When Ga3ScO6 (R3) is calculated with r²SCAN, the donor level depth E_C − E_D (hydrogenic model) is 23.22 meV, the a_B* of a hydrogen-like donor is 19.6 angstrom and the static dielectric constant for point-charge screening is 15.7.
When CdSc2O4 (Fd-3m) is calculated with r²SCAN, the donor level depth E_C − E_D (hydrogenic model) is 29.35 meV, the a_B* of a hydrogen-like donor is 15.9 angstrom and the static dielectric constant for point-charge screening is 15.3.
We ran r²SCAN on AlB4O6N (P63mc) and found that its donor level depth E_C − E_D (hydrogenic model) is 280.13 meV, its a_B* of a hydrogen-like donor is 4.1 angstrom and its static dielectric constant for point-charge screening is 6.5.
When CsH (Cmcm) is calculated with r2SCAN+rVV10, the donor level depth E_C − E_D (hydrogenic model) is 94.40 meV, the a_B* of a hydrogen-like donor is 8.2 angstrom and the static dielectric constant for point-charge screening is 9.3.
We ran r2SCAN+rVV10 on SnCdLi2Se4 (Pmn21) and found that its donor level depth E_C − E_D (hydrogenic model) is 49.24 meV, its a_B* of a hydrogen-like donor is 18.2 angstrom and its static dielectric constant for point-charge screening is 8.1.
We ran r²SCAN on alpha-Zn3BO7P and found that its donor level depth E_C − E_D (hydrogenic model) is 99.18 meV, its a_B* of a hydrogen-like donor is 7.9 angstrom and its static dielectric constant for point-charge screening is 9.6.
We ran r²SCAN on Sn3Sc4O12 (P-1) and found that its donor level depth E_C − E_D (hydrogenic model) is 29.92 meV, its a_B* of a hydrogen-like donor is 13.2 angstrom and its static dielectric constant for point-charge screening is 18.0.